Formula  Symmetry  Theory  Result
Ni9PdPt2  No. 123  DFT-r2SCAN  formation energy per atom -0.05 eV atom⁻¹
V2Ru2Ga  Cmcm  DFT-r2SCAN  electric field gradient Vzz at Ga 3.73 ×10²¹ V/m²; EFG asymmetry parameter η at the Ga site 0.91; modulus of the gallium nuclear quadrupole coupling e²Qq/h 15.4 MHz; highest Ga NQR frequency 8.71 MHz